compound & method & remark & Zr–C distance in the transition state, breaking bond [Å] & abs(ν$_{imag}$) at the TS, rigid slab [cm-1] & Bader charge on the adsorbate in the transition state (net) [e] & ZPE difference between transition state and initial state [eV] \\
\hline
the reaction Zr(cyclo[CCHCHCHCH])Cl3* → ZrCl3* + cyclo[CCHCHCHCH]* on Si-terminated ZrSi2(021) (axes c < a < b) & rev-vdW-DF2 & close to its periodic image, so may depend on the cell's size; DFT didn't follow the whole path & 3.29 & 26 & -0.98 & 0.00 \\
loss of CH$_{3}$C(CH$_{2}$)CH$_{3}$ from adsorbed Zr(CH$_{3}$C(CH$_{2}$)CH$_{3}$)Cl$_{3}$, giving ZrCl$_{3}$* + CH$_{3}$C(CH$_{2}$)CH$_{3}$* on Al-terminated D023-ZrAl$_{3}$(110) & rev-vdW-DF2 & - & 4.05 & 84 & -1.97 & -0.04 \\